First-principles data

interstitial H in a stack of orthorhombic Hf0.5Zr0.5O2 between TiN(111) electrodes with 5.6 more O per nm² (at interface 2, 2.2 Å away from the last atomic plane of the electrode, 6.3×10¹³ cm⁻²) was studied in r²SCAN (remark: one site in one model; the oxide holds a little charge at the Fermi level; only its sign was checked against measurements), where its change in electron barrier height, ΔΦ_B,n (positive = higher EWF) equals 0.09 eV.
Within r²SCAN with HSE06 band edges, P on O's site in tetragonal PbTiO3 (P4mm) (on the 1b site with 1 Ti neighbours at a mean 1.76 Å) (remark: an unsure finite-size correction; a lower state may be missing; the host's gap is unsure; this method missed its lab check) is found to have a (-1/+7) transition level above the valence band of 1.59 eV and a (-1/+7) transition level below the conduction band of 1.46 eV.
Within RPBE, the asymmetric 57° grain boundary (6 -1 -5 -9)/(-2 5 -3 -11) in hcp Ru (remark: not checked against measurements) is found to have an excess energy of the grain boundary per unit area of 1.9 J m⁻².
CHF3 adsorption on NH2- and H-covered Si(100)-2×1, one NH2 and one H per dimer, all NH2 on the same side of the row (adsorbed as the whole molecule, 0.85 per square nanometre) was studied in RPBE-D3//r²SCAN+rVV10 (remark: not checked against measurements), where its E_ads (negative for stable adsorption) equals -0.24 eV.
Within PBE0-D3(BJ) on r²SCAN+rVV10 geometries, the reaction Si-CH3 + H2 → Si-H + CH4 of one molecule with one Si-CH3 bond in carbon-doped oxide (SiCOH) with two CH3 for every three Si (amorphous Si27C18O45H54 model) (attack at the Si of one SiO3C1 unit, 1.84 Å bond picked for low saddle-point energy, leaving C attached to 3 H and 1 Si at 110°, 111° and 112° to this bond) (remark: the same calculation in r2SCAN+rVV10 missed its lab check on reaction energies; the glass is a bond-switching model) is found to have a ΔE_r (free gas + empty glass → reacted glass + free gaseous byproduct, < 0 if favorable) of 0.01 eV.
The removal of one surface atom as InCl3(g) on rearranged form of amorphous InGaZnO4 with OH, after adsorbing 6.9 HCl per nm² (1.16 nm² cell) was studied in HSE06//r²SCAN+rVV10 (remark: not checked against measurements; a rebuilt layer, which a real surface needn't reach; an upper bound; one patch of a glass that a learned potential made), where its removal energy of the most easily removed site found, with surface species providing any ligands equals 2.04 eV.
An In atom (bonded to 5 O; to 4 O without the defect; 3.20 Å from the defect) at an O vacancy (charge +2; the missing O was bonded to 3 In; nearest metals In at 2.3 Å, In at 2.5 Å, In at 3.0 Å, In at 3.2 Å and In at 3.5 Å) in amorphous 10:1:1 indium-gallium-zinc oxide was studied in LAK on r²SCAN geometries (remark: such values missed their lab check, which had only other elements; a learned potential made the glass), where its ¹¹⁵In NMR quadrupolar coupling parameter C_Q equals 242 MHz.
MoOCl4 adsorbed on dried a-SiO2 with strained, exposed Si sites and 1.4 free OH/nm² (supercell area of 1.45 nm²) was studied in r²SCAN+rVV10 (remark: not checked against measurements; one patch of a glass that a learned potential made; the slab has a lower form), where its molecular ΔE_ads (negative for binding) equals -0.87 eV.
Within one-shot HSE06 on r²SCAN+rVV10 orbitals and geometries, an unsupported (111) nanosheet comprising 4 cationic layers of orthorhombic Pca21-ZrO2 (polarization along c, 1 F⁻ adsorbed on the positive surface and 1 O replaced by F on the negative surface per 46 Å² cell) (remark: not checked against measurements; the k-mesh can miss a band edge) is found to have an electron affinity χ of the positively poled surface, referenced to the bulk conduction band minimum of 2.69 eV and an electron affinity E_vac − E_C (bulk E_C, surface with negative bound polarization charge) of 2.38 eV.
Within r²SCAN, the Mo/Mo via interface, bcc (110) on both sides, with 14.2 O atoms/nm² at the interface (lower layer first, close-packed rows parallel) (remark: an idealized interface) is found to have an average Bader charge per O atom in the interlayer of -1.17 e and a minimum O-Mo internuclear distance of 2.04 angstrom.
interstitial H at the (112)[1-10] symmetric tilt grain boundary in C11b MoSi2 (4.89 solute atoms per nm²) was studied in r²SCAN, where its minimum H-Mo internuclear distance equals 1.90 angstrom, its minimum H-Si internuclear distance equals 2.31 angstrom, its hydrogen solute charge by Bader partitioning equals -0.29 e and its change in grain boundary normal expansion with respect to the clean boundary equals 0.03 angstrom.
Phosphorus on the cobalt site (PCo) in CoSi2 (cobalt disilicide) (No. 225) was studied in r²SCAN (remark: not checked against measurements), where its E_f − E_f,min for P sites, Co-rich limit bounded by zero native defect formation energy equals 1.02 eV, its E_f − E_f,min for P sites, Si-rich limit bounded by zero native defect formation energy equals 0.00 eV and its relative formation energy of P (most stable site = 0) at chemical potentials midway between the two limits equals 0.31 eV.
CN adlayer on the Al-terminated Al3Ti (110) facet (A = 1.4 nm²) was studied in RPBE//rev-vdW-DF2 (remark: not checked against measurements), where its adlayer energy of formation normalized per adsorbate, 0.7 adsorbates per nm², reference gases CH4, NH3 and H2 equals 2.72 eV.
Within PBE0-D3(BJ)/SMD//B3LYP-D4, the aqueous cleavage of the In-P bond of In(OH)2(H2O)-PH2 (a cluster model of InP) by H2SO4 (3 further explicit waters, etchant at 1 mol/L, its parts already together, a path on which the metal first binds the new group) (remark: this method missed its lab check; includes the metal's uptake of water; the metal may hold too few waters) is found to have a relative Gibbs energy of the post-reaction complex (25 °C, separated reactants as zero) of -52.5 kJ/mol.
Within r²SCAN-D4//PBE0-D3(BJ), the gas-phase reaction SiBr3I → SiBr2I + Br (remark: not checked against measurements) is found to have a reaction enthalpy at 298 K of 344.7 kJ/mol.
A Ga atom (with a share of the trapped electrons; neighbours O at 1.87, 1.89 and 1.93 Å; nearest metal In at 2.69 Å; 4.56 Å from the defect) at interstitial H (charge -1; as a hydroxyl; nearest metals Ga at 2.5 Å, In at 2.6 Å, Ga at 2.6 Å, In at 2.8 Å and Ga at 2.9 Å) in a-InGaO (In:Ga = 1:2) was studied in r²SCAN (remark: not checked against measurements; a learned potential made the glass; metals trap two of the electrons, and in HSE06 such forms are almost never as stable as charge +1; includes a lasting rearrangement of the glass; without the cell's charged background, about 0.2 eV higher per unit of positive charge; with the core hole its sign may differ), where its initial-state Ga 1s core-level binding energy shift relative to the Ga average in the defect-free film equals 0.22 eV and its initial-state Ga 1s core-level binding energy shift relative to the same atom in the defect-free structure equals 0.38 eV.